Formula  Case  Functional  Remark  Result
amorphous HfO2 with 6.7 OH per nm²  reaction O-H* + Ru(EtCp)2 → O-Ru(EtCp)* + EtCpH (Ru(EtCp)2 = bis(ethylcyclopentadienyl)ruthenium) at a full inhibitor layer of 3-hexyne (bound by hexyne + H* → C6H11*; 2.5 per nm²), less one molecule per cell,, 1.19 nm² cell  r2SCAN+rVV10  not checked against measurements; from a constrained structure, not a true saddle; one patch of a glass that a learned potential made  transition-state energy relative to the separated reactants 1.37 eV; TS energy on the inhibited surface relative to that on the uninhibited surface, each at its best site 0.69 eV
amorphous silicon oxycarbide with 9% C and no H (modelled as Si42C10O64)  reaction Si-C + H2O → Si-OH + H-C of one molecule with one Si-C bond, at one 2.05 Å bond picked for a low transition state, with the attacked Si bonded to 2 O and 2 C, and the leaving C to 4 Si at angles of 100°, 101° and 113° to the bond  PBE0-D3(BJ) on r2SCAN+rVV10 geometries  barely checked against measurements; the glass is a bond-switching model; probably about 0.2 eV too low, to judge by coupled cluster on molecules  saddle-point energy (isolated molecule + pristine glass taken as zero) 0.40 eV; activation energy relative to the molecule's lowest-energy state next to the bond 0.76 eV
pristine Ru(0001)  reaction MoO2Cl2 → MoO2Cl2* (between the inhibitors) at a full inhibitor layer of trimethoxy(propyl)silane (bound by Si(nPr)(OMe)3 → SiC6H15O3* + ½ H2; 1.9 per nm²), supercell area of 1.57 nm²  r2SCAN+rVV10  not checked against measurements; the inhibitors move aside, over an unknown barrier; the top may be a constrained point on the way into the layer  transition-state energy relative to the separated reactants -0.60 eV
methylated a-SiO2 (SiOCH model) with 2.8 Si-CH3 and 1.4 OH per nm²  reaction O-H* + Ta(NtBu)(NMe2)3 → O-Ta(NtBu)(NMe2)2* + HNMe2 (Ta(NtBu)(NMe2)3 = (tert-butylimido)tris(dimethylamido)tantalum) at a full inhibitor layer of (dimethylamino)trimethylsilane (bound by SiMe3(NMe2) + H* → SiC3H9* + C2H7N; 0.7 per nm²), supercell area of 1.45 nm²  r2SCAN+rVV10  not checked against measurements; one patch of a glass that a learned potential made; the slab may have a lower form  transition-state energy relative to the separated reactants -0.29 eV; activation energy from the adsorbed state 0.64 eV; E(adsorbed products) − E(separated reactants) -1.34 eV; ΔE_rxn (separated reactants → separated products) -0.76 eV
β-Si3N4(0001) surface with OH and NH densities of 6.0 and 6.0 nm⁻², respectively  reaction O-[C3H9Si]* + MoO2Cl2 → O-MoOCl2(O[C3H9Si])* at a full inhibitor layer of (dimethylamino)trimethylsilane (bound by SiMe3(NMe2) + H* → SiC3H9* + C2H7N; 2.0 per nm²), supercell area of 1.50 nm²  HSE06-D3(BJ)//r2SCAN+rVV10  not checked against measurements; the slab has a lower form  transition-state energy relative to the separated reactants 2.10 eV; activation energy from the adsorbed state 2.60 eV; E(adsorbed products) − E(separated reactants) -0.39 eV
non-crystalline TiO2 with 4.1 surface OH groups per square nanometer  reaction O-H* + HfCl4 → O-HfCl3* + HCl at a full inhibitor layer of 3-hexyne (bound by hexyne + H* → C6H11*; 2.7 per nm²), supercell area of 1.46 nm²  optB88-vdW//r2SCAN+rVV10  not checked against measurements; a higher saddle may lie on the way; an unconfirmed saddle; one patch of a glass that a learned potential made  transition-state energy relative to the separated reactants -1.10 eV; activation energy from the adsorbed state 0.74 eV; TS energy on the inhibited surface relative to that on the uninhibited surface, each at its best site 0.29 eV
pristine W(110)  reaction [C2H3O2]* + WCl5 → Cl* + [C2H3O2]WCl4* at a full inhibitor layer of acetic acid (bound by AcOH → C2H3O2* + ½ H2; 7.4 per nm²), less one molecule per cell,, supercell area of 1.48 nm²  r2SCAN+rVV10  not checked against measurements; a structure isn't fully relaxed; from a constrained structure, not a true saddle; the true top may be higher  transition-state energy relative to the separated reactants 0.67 eV
H/O/TiN(111) with a full O layer on the next-layer N sites and an H:O ratio of 1:3, H sitting on O  reaction O-H* + Mo(NMe2)4 → O-Mo(NMe2)3* + HNMe2 (Mo(NMe2)4 = tetrakis(dimethylamido)molybdenum), supercell area of 0.93 nm²  RPBE//r2SCAN+rVV10  r2SCAN+rVV10 missed its lab check on barriers; from a constrained structure, not a true saddle  transition-state energy relative to the separated reactants 1.16 eV
methylated silica glass (SiCOH) with three Si atoms for every two methyl groups (simulation cell Si27C18O45H54)  reaction Si-O + HBr → Si-Br + H-O of one molecule with one Si-O bond, for one 1.65 Å Si–O bond selected for low transition-state energy, attacked Si coordinated by 3 O and 1 C, leaving O by 2 Si, Si–O–Si angle 127°  PBE0-D3(BJ) on r2SCAN+rVV10 geometries  barely checked against measurements; the glass is a bond-switching model; probably about 0.2 eV too low, to judge by coupled cluster on molecules  saddle-point energy (isolated molecule + pristine glass taken as zero) 0.70 eV; activation energy relative to the molecule's lowest-energy state next to the bond 0.84 eV
hydrogenated amorphous silicon nitride (SiN:H) with 20% H (modelled as Si44N62H26)  reaction Si-N + H2S → Si-SH + H-N of one molecule with one Si-N bond, at one 1.79 Å bond picked for a low transition state, for a low product and as typical, with the attacked Si bonded to 1 H and 3 N, and the leaving N to 1 H and 2 Si at angles of 109° and 136° to the bond  rev-vdW-DF2 on r2SCAN+rVV10 geometries  barely checked against measurements; the glass is a bond-switching model; probably about 0.2 eV too low, to judge by coupled cluster on molecules; includes a lasting rearrangement of the glass  saddle-point energy (isolated molecule + pristine glass taken as zero) 0.20 eV
amorphous SiC:H dielectric whose H atomic fraction is 42% (represented by Si40C44H60)  reaction Si-CH3 + HCl → Si-Cl + CH4 of one molecule with one Si-CH3 bond, search over bonds of this kind, lowest result  rev-vdW-DF2 on r2SCAN+rVV10 geometries  barely checked against measurements; the glass is a bond-switching model; probably about 0.2 eV too low, to judge by coupled cluster on molecules  saddle-point energy (isolated molecule + pristine glass taken as zero) 0.86 eV
amorphous Al2O3 with 7.2 OH per nm²  reaction [C4H10O3P]* + Mo(PhEt)2 → [C4H10O3P]Mo(PhEt)* + PhEt (Mo(PhEt)2 = bis(ethylbenzene)molybdenum) at a full inhibitor layer of butylphosphonic acid (bound by BuPO3H2 + OH* → PC4H10O3* + H2O; 5.4 per nm²), 1.11 nm² cell  r2SCAN+rVV10  not checked against measurements; from a constrained structure, not a true saddle; one patch of a glass that a learned potential made; the constraint may raise the top; the reference layer relaxed to a lower form; the slab has a lower form  transition-state energy relative to the separated reactants 3.16 eV
pristine Mo(110)  reaction [C6H17N2Si]* + Mo(cht)(CO)3 → [C6H17N2Si]Mo(cht)(CO)2* + CO (Mo(cht)(CO)3 = tricarbonyl(cycloheptatriene)molybdenum) at a full inhibitor layer of bis(dimethylamino)dimethylsilane (bound by SiMe2(NMe2)2 → SiC6H17N2* + ½ H2; 2.0 per nm²), supercell area of 1.54 nm²  r2SCAN+rVV10  not checked against measurements; an unconfirmed saddle  transition-state energy relative to the separated reactants 1.10 eV; activation energy from the adsorbed state 1.83 eV
amorphous SiBCN (hydrogen content 8 at.%, cell composition Si28B24N54C8H10)  reaction Si-N + NH3 → Si-NH2 + H-N of one molecule with one Si-N bond, attack at the Si of one SiN4 unit, on a typical 1.74 Å bond whose leaving N is linked to 1 B and 2 Si at 116° and 121° to it  PBE0-D3(BJ) on r2SCAN+rVV10 geometries  barely checked against measurements; the glass is a bond-switching model; other bonds change too; this glass's gap and easiest reactions may be those of defects; probably about 0.2 eV too low, to judge by coupled cluster on molecules; the attacked bond doesn't fully break  saddle-point energy (isolated molecule + pristine glass taken as zero) 2.12 eV; activation energy relative to the molecule's lowest-energy state next to the bond 1.95 eV
clean TiSi2(001) with the C54 structure  reaction Ru(tmm)(CO)3 → Ru(tmm)(CO)2* + CO* (Ru(tmm)(CO)3 = tricarbonyl(trimethylenemethane)ruthenium) at a full inhibitor layer of butanethiol (bound by BuSH → C4H9S* + H*; 5.1 per nm²), less one molecule per cell,, supercell area of 1.57 nm²  optB88-vdW//r2SCAN+rVV10  not checked against measurements; from a constrained structure, not a true saddle; the slab has a lower form  transition-state energy relative to the separated reactants 0.70 eV; activation energy from the adsorbed state 1.31 eV; TS energy on the inhibited surface relative to that on the uninhibited surface, each at its best site 2.89 eV
amorphous phosphosilicate with a 1:8 phosphorus-to-silicon atom ratio (represented by Si32P4O74)  reaction Si-O + HCl → Si-Cl + H-O of one molecule with one Si-O bond, single site chosen for a low-energy product: bond length 1.63 Å, Si under attack with 4 O neighbors, departing O with 2 Si neighbors and a bond angle of 137°  r2SCAN+rVV10  barely checked against measurements; the glass is a bond-switching model; probably about 0.2 eV too low, to judge by coupled cluster on molecules  saddle-point energy (isolated molecule + pristine glass taken as zero) 2.19 eV